Calculated properties

| Crystal | System | Functional | Remark | Result |
|---|---|---|---|---|
| Ti(CH$_2$)Cl$_3$(ads) → TiCl$_3$(ads) + CH$_2$(ads) on C49-TiSi$_2$(021) (Si termination, a < c < b) | - | RPBE//rev-vdW-DF2 | - | activation barrier relative to the adsorbed reactant 0.29 eV |
| surface step SiH$_2$OC(CH$_3$)(CHC(CH$_3$)(O))* → SiHOC(CH$_3$)(CHC(CH$_3$)(O))* + H* on the Mo(110) surface | - | RPBE//rev-vdW-DF2 | - | activation barrier relative to the adsorbed reactant 0.17 eV |
| surface reaction cyclo[C(CCH$_3$)CHCHCHCH]* → cyclo[C(CCH$_3$)CCHCHCH]* + H* over the Si-terminated (111) plane of CoSi$_2$ | - | RPBE//rev-vdW-DF2 | - | activation barrier relative to the adsorbed reactant 0.36 eV |
| decomposition of adsorbed SiH(CH$_3$)$_2$ to adsorbed SiHCH$_3$ and adsorbed CH$_3$ on the W(110) surface | - | optB88-vdW//rev-vdW-DF2 | the same calculation in rev-vdW-DF2 missed its lab check | activation barrier relative to the adsorbed reactant 0.34 eV |
| B–O bond cleavage in adsorbed BO, leaving B* and O*, on Al$_3$Sc(111) with mixed Al/Sc termination | - | RPBE//rev-vdW-DF2 | the saddle has no imaginary mode on a rigid slab; the surface itself rearranges | activation barrier relative to the adsorbed reactant 0.80 eV |
| surface reaction CH$_3$N(CH$_3$)CH$_2$C(CH$_3$)O_ads → CH$_3$N(CH$_3$)CH$_2$C(CH$_2$)O_ads + H_ads on single-crystal Cu(111) | - | r²SCAN+rVV10//rev-vdW-DF2 | the same calculation in rev-vdW-DF2 missed its lab check | activation barrier relative to the adsorbed reactant 0.84 eV; TS energy vs. gas-phase reactant -0.36 eV |
| bond scission in SiHCH$_3$* to give CH$_3$* and SiH* on ZrSi$_2$(021) with Si termination (axis convention c < a < b) | - | rev-vdW-DF2 | this method missed its lab check | activation barrier relative to the adsorbed reactant 1.47 eV |
| N$_2$* → 2 N* on F-precovered Ir(211) (11.0 F/nm²) | slab cell with a surface area of 1.09 nm² | r²SCAN+rVV10//rev-vdW-DF2 | the same calculation in rev-vdW-DF2 missed its lab check on clean surfaces' barriers; the layer rearranges into a higher form than its reference, and a lower one may exist; the barrier may be too high, as the path starts above the reactants' lowest state | activation barrier relative to the adsorbed reactant 2.05 eV; reverse barrier referenced to the products adsorbed separately 0.24 eV |
| ligand dissociation Ni(CH$_3$CH(CH$_3$)NC(CH$_3$)NC(CH$_3$)CH$_3$)* → Ni* + CH$_3$CH(CH$_3$)NC(CH$_3$)NC(CH$_3$)CH$_3$* on the mixed Al/Ni-terminated (110) face of NiAl | - | rev-vdW-DF2 | this method missed its lab check | activation barrier relative to the adsorbed reactant 0.68 eV |
| bond scission in SiBr$_2$I* yielding SiBrI* + Br* on hexagonal MoSi$_2$(10$\bar{1}$1) terminated by Si atoms | - | rev-vdW-DF2 | this method missed its lab check; the surface itself rearranges | activation barrier relative to the adsorbed reactant 0.32 eV |
| loss of one H atom from adsorbed CHNH to the Si/Ti-terminated Ti$_5$Si$_3$(0001) surface, leaving CNH* and H* | - | optB88-vdW//rev-vdW-DF2 | the same calculation in rev-vdW-DF2 missed its lab check; the program warned about an electronic state; the barrier may be too low, as DFT didn't follow the whole path | activation barrier relative to the adsorbed reactant 1.14 eV |
| SiH$_2$OC(CH$_3$)(CHC(CH$_3$)(O))* → acac* + SiH$_2$* on the Si-terminated IrSi(011) surface (b < a < c) | acac: acetylacetonate | rev-vdW-DF2 | this method missed its lab check; the saddle is mainly another motion than the bond's breaking | activation barrier relative to the adsorbed reactant 1.22 eV |